Simulation summary

* CaTiTeO6 [P312], Nb on Ti's site, in the growth that favours it most: r2SCAN with HSE06 band edges formation energy at the VBM for charge state +1 -2.14 eV, formation energy at the VBM for charge state -1 5.15 eV
* amorphous Al<sub>0.9</sub>Sm<sub>0.1</sub>O<sub>1.5</sub>/GaN gate stack: r2SCAN with hybrid band edges (remark: a learned potential made the glass; 4f levels left out; this method missed its lab check) barrier height for holes going from GaN to Al<sub>0.9</sub>Sm<sub>0.1</sub>O<sub>1.5</sub> 1.197 eV